DFT results

Compound  Symmetry  Case  Method  Computed electronic band gap [eV]
ordered Sn0.125Ge0.75Si0.125  R3m, rhombohedral  +2% equibiaxial strain in (11-20), other strain components zero  WC  0.00